Computed values

r2SCAN meta-GGA run on Y2CoSi3 [P6/mmm] finished: ε″ (interband, 3 eV) = 14, ε″ (interband, 5 eV) = 11